Calculated properties

O on N's site with added H near the interface of Si3N4 on the polar faces of GaN, 6.0 Å into the GaN from its (000-1) nitrogen-face interface with Si$_{3}$N$_{4}$ (interface 2)
functional: DFT-HSE06
remark: one site in one model; one charge is only metastable; this method missed its lab check
(+2/+1) charge transition level above the VBM of GaN: 4.00 eV

V_O–F complex near the SiO$_{2}$/polar GaN interface, amorphous SiO$_{2}$ on GaN(000-1) (N face), interface no. 2, 1.4 Å from the interface into the SiO$_{2}$
functional: DFT-HSE06
remark: one site in one model; one charge is only metastable; its depth differs with its charge; this method missed its lab check
(+1/-1) charge transition level above the VBM of GaN: 3.41 eV